* RbCl$_2$ (space group I4/mmm), (100) surface plane, 6.7 Å thick: DFT-r2SCAN valence band maximum below the vacuum level 5.3 eV
* zinc-blende BePo (space group F$\bar{4}$3m), (110) surface plane, 8.2 Å thick: DFT-HSE06 valence band maximum below the vacuum level 5.2 eV
* KAgInCl6 (space group C2), (100) surface, 13.8 Å film: r2SCAN+SOC valence band maximum below the vacuum level 6.7 eV
* BaIrP (space group Cmce), (001) surface plane, 7.7 Å thick: DFT-r2SCAN valence band maximum below the vacuum level 3.9 eV
* Zr4SnSe10 (space group C2/m), sheet, 1 layer: BEEF-vdW valence band maximum below the vacuum level 6.0 eV
* MgHgZnS$_3$ (space group Imm2), (010) surface plane, 4.0 Å thick: HSEsol valence band maximum below the vacuum level 6.5 eV
* Pb$_4$SnSe$_2$Te$_3$ (space group I4mm), (100) surface plane, 8.9 Å thick: HSEsol valence band maximum below the vacuum level 4.8 eV
* P$_4$N$_6$O (space group Pnnm), (010) surface plane, 10.3 Å thick: DFT-PBEsol valence band maximum below the vacuum level 6.6 eV
* RbBS$_2$, film with its surfaces parallel to the (11$\bar{2}$0) planes, thickness ≈ 8 Å: sX-LDA valence band maximum below the vacuum level 4.7 eV
* RbAg$_2$Cl$_3$ (space group Immm), (010) surface plane, 8.2 Å thick: DFT (LDA) valence band maximum below the vacuum level 6.0 eV
* Cd$_2$Mn$_3$O$_8$ (space group C2/m), (110) surface plane, 5.0 Å thick: DFT-PBEsol (remark: not the ground state) valence band maximum below the vacuum level 5.2 eV
* Cu2GaAsSe4 (space group I-42m), (100) surface, 5.7 Å film: DFT-PBEsol valence band maximum below the vacuum level 5.8 eV
* FeNb$_2$O$_6$ (space group C2/m), (001) surface plane, 11.9 Å thick: r2SCAN+rVV10 valence band maximum below the vacuum level 3.7 eV
* FrPbCO$_3$F (space group P$\bar{6}$m2), (11$\bar{2}$0) surface plane, 8.1 Å thick: DFT-HSE06 valence band maximum below the vacuum level 6.3 eV
* Bi2STeI2, neutral S-on-Te antisite in a sheet, 36-atom cell: DFT-PBEsol (remark: doubtful) valence band maximum below the vacuum level 6.1 eV
* Cu$_2$ZrS$_3$, 2D slab: DFT-HSE06 valence band maximum below the vacuum level 6.0 eV
* YBiO$_2$I$_2$ (space group P4mm), 2D slab, thickness 1 layer: BEEF-vdW (remark: doubtful) valence band maximum below the vacuum level 6.5 eV
* In$_2$Ga$_3$AsSb$_4$ (space group Imm2), (100) surface plane, 8.7 Å thick: WC valence band maximum below the vacuum level 4.4 eV
* CuF$_3$, 2D slab: DFT-HSE06 valence band maximum below the vacuum level 11.7 eV
* orthorhombic perovskite LaVO$_3$, (100) surface plane, 11.0 Å thick: DFT-r2SCAN (remark: not the ground state) valence band maximum below the vacuum level 3.3 eV
* CuZrF$_6$ (space group C2/m), (100) surface plane, 8.6 Å thick: PBEsol+U valence band maximum below the vacuum level 7.8 eV
* Y$_2$Sc$_2$CSn$_2$ (space group I4/mmm), (001) surface plane, 15.5 Å thick: DFT-HSE06 (remark: doubtful: the run may have ended in a false, metastable or unconverged electronic or spin state) valence band maximum below the vacuum level 3.3 eV
* ScTaCo$_2$Bi$_2$ (space group Pmn2$_1$), (010) surface plane, 8.6 Å thick: DFT-HSE06 valence band maximum below the vacuum level 4.3 eV
* In$_4$GaAs$_2$Sb$_3$ (space group I$\bar{4}$m2), (100) surface plane, 6.7 Å thick: AM05 valence band maximum below the vacuum level 4.4 eV